{"formula": "Sr2CuCrO3S", "sg": "P4/nmm", "case": "at 300 K", "xc": "r2SCAN", "median group velocity vg of the heat carriers in the direction of maximum thermal conductivity [km/s]": 1.9, "median lifetime of phonons carrying heat along the best-conducting direction [ps]": 2.2}
{"formula": "BaGeN2", "sg": "Cmce", "case": "at 600 K", "xc": "r2SCAN", "median group velocity vg of the heat carriers in the direction of maximum thermal conductivity [km/s]": 2.3, "median lifetime of phonons carrying heat along the best-conducting direction [ps]": 1.5}
{"formula": "PdBr2", "sg": "C2/c", "case": "at 300 K", "xc": "r²SCAN+rVV10", "median velocity of phonons carrying heat along the worst-conducting direction [km/s]": 0.89, "median τph (heat carriers, lowest-κ direction) [ps]": 11}
{"formula": "orthorhombic barium scandium aluminum selenide (Ba2ScAlSe5)", "sg": "Cmc2_1", "case": "at a temperature of 300 K", "xc": "r²SCAN+rVV10", "median velocity of phonons carrying heat along the worst-conducting direction [km/s]": 1.5, "median τph (heat carriers, lowest-κ direction) [ps]": 24}
{"formula": "monoclinic La4N2S3", "sg": "C2/m", "case": "at a temperature of 300 K", "xc": "r²SCAN+rVV10", "median group velocity vg of the heat carriers in the direction of maximum thermal conductivity [km/s]": 1.8, "median lifetime of phonons carrying heat along the best-conducting direction [ps]": 16}
{"formula": "gamma-MnO(OH)", "sg": "P2_1/c", "case": "at a temperature of 300 K", "xc": "r²SCAN+U", "median group velocity vg of the heat carriers in the direction of maximum thermal conductivity [km/s]": 3.9, "median lifetime of phonons carrying heat along the best-conducting direction [ps]": 8.2}
{"formula": "triclinic ZnCrP2O7", "sg": "P-1", "case": "at a temperature of 300 K", "xc": "r²SCAN+U", "median velocity of phonons carrying heat along the worst-conducting direction [km/s]": 1.7, "median τph (heat carriers, lowest-κ direction) [ps]": 2.5}
{"formula": "CuTiO3", "sg": "P-1", "case": "at 600 K", "xc": "r2SCAN", "median group velocity vg of the heat carriers in the direction of maximum thermal conductivity [km/s]": 2.9, "median lifetime of phonons carrying heat along the best-conducting direction [ps]": 5.0}
{"formula": "hexagonal indium sulfide (InS)", "sg": "P6_3/mmc", "case": "at a temperature of 300 K", "xc": "r²SCAN+rVV10", "median group velocity vg of the heat carriers in the direction of maximum thermal conductivity [km/s]": 1.5, "median lifetime of phonons carrying heat along the best-conducting direction [ps]": 35}
{"formula": "monoclinic SbP5", "sg": "Cm", "case": "at a temperature of 600 K", "xc": "r²SCAN+rVV10", "median velocity of phonons carrying heat along the worst-conducting direction [km/s]": 0.78, "median τph (heat carriers, lowest-κ direction) [ps]": 3.6}
{"formula": "beta-InSe", "sg": "P6_3/mmc", "case": "at a temperature of 300 K", "xc": "r²SCAN+rVV10", "median group velocity vg of the heat carriers in the direction of maximum thermal conductivity [km/s]": 1.3, "median lifetime of phonons carrying heat along the best-conducting direction [ps]": 47}
{"formula": "rhombohedral potassium lanthanum oxide (KLaO2)", "sg": "R-3m", "case": "at a temperature of 300 K", "xc": "r2SCAN", "median group velocity vg of the heat carriers in the direction of maximum thermal conductivity [km/s]": 2.3, "median lifetime of phonons carrying heat along the best-conducting direction [ps]": 4.8}